Computed values

Task: estimate the optB88-vdW//rev-vdW-DF2 result for the reaction Mo(CH2CHCH2)Cp(CO)2* → MoCp(CO)2* + CH2CHCH2* on Mo(321) precovered with 1.8 (Cp) per nm² (1.67 nm² cell) (remark: the same calculation in rev-vdW-DF2 missed its lab check on clean surfaces' barriers; the barrier may be far too high, as the path may not begin at the reactant's lowest pose; the clean surface was searched harder than the layer; DFT didn't follow the whole path; the clean surface's value is doubtful).
Answer: difference in gas-referenced transition-state energy between the covered and clean surfaces (covered − clean) 0.44 eV

Q: What does rev-vdW-DF2 give for the dissociation of adsorbed CH₃OH into CH₃O* and H* on Ru(101̄5) bearing 2.2 trimethylenemethane per nm² (1.35 nm² cell, tmm: trimethylenemethane) (remark: this method missed its lab check on clean surfaces' barriers; the layer has a lower arrangement that the search missed; counts from the reactant's rearranged layer; the top may be too high, as its layer is in a higher form than the reactant's; the search may have missed a lower arrangement of the layer)?
A: The difference in gas-referenced transition-state energy between the covered and clean surfaces (covered − clean) is 0.28 eV.

Task: estimate the rev-vdW-DF2 result for the dissociation of adsorbed CH₃CH₂OH to adsorbed CH₃CH₂O and H on Rh(111) with 1.9 preadsorbed acetylacetonate ligands per nm² (1.57 nm² cell, acac: acetylacetonate) (remark: this method missed its lab check on clean surfaces' barriers; the barrier may be too high, as the path starts above the reactants' lowest state; the clean surface's cell may differ in width).
Answer: difference in gas-referenced transition-state energy between the covered and clean surfaces (covered − clean) 0.03 eV

Q: What does r²SCAN+rVV10//rev-vdW-DF2 give for the reaction (CH3)3CNH2* → CH3C(CH2)(CH3)NH2* + H* on Ir(111) precovered with 1.9 (MeCp) per nm² (1.61 nm² cell) (remark: the same calculation in rev-vdW-DF2 missed its lab check on clean surfaces' barriers; the clean surface's cell may differ in width)?
A: The difference in gas-referenced transition-state energy between the covered and clean surfaces (covered − clean) is 0.56 eV.